DFT results

ZnO, point defect Ru_Zn, charge +3, spin 1/2, about Cs symmetry, nucleus: Zn with 4 O at 1.96 to 2.08 Å, 3.42 Å from the atom with the most spin by DFT-HSE06 (remark: the isotropic part lacks core polarization) -> isotropic ⁶⁷Zn hyperfine coupling a 3.19 MHz, axial ⁶⁷Zn hyperfine coupling b (A∥ = a + 2b) 0.83 MHz
InGaZnO4 (P2/m), point defect Rh_Ga, Ga and Zn ordered in rows, charge +1, spin 1/2, about Cs symmetry, nucleus: Zn with 4 O at 1.96 to 2.06 Å, 3.42 Å from the atom with the most spin, mean of 2 alike by DFT-HSE06 (remark: the isotropic part lacks core polarization) -> isotropic ⁶⁷Zn hyperfine coupling a 4.21 MHz, axial ⁶⁷Zn hyperfine coupling b (A∥ = a + 2b) 0.99 MHz